{"compound": "SnTiRa₂O₆", "space_group": "P6₃mc, No. 186", "method": "r²SCAN with independent particles and G0W0's gap", "independent-particle electronic dielectric constant": 4.05, "Abbe number V_d": 35.8, "polarization anisotropy of the absorption onset [eV]": 0.05, "absorption coefficient at 230 nm [per μm]": 13.28}
{"compound": "TiS2", "space_group": "R-3m", "method": "an independent-particle absorption spectrum (r²SCAN+D4, shifted to HSE06's gap)", "independent-particle electronic dielectric constant": 12.27, "long-wavelength birefringence in the independent-particle approximation": 1.006, "zero-frequency IPA refractive index n(0)": 3.50, "theoretical absorption onset relative to the band gap [eV]": 0.48, "lab value": "TiS2 (P-3m1): electronic permittivity 13.7 (in the basal plane, infrared reflectivity), refractive index 3.79 (at 589 nm, only one index listed)"}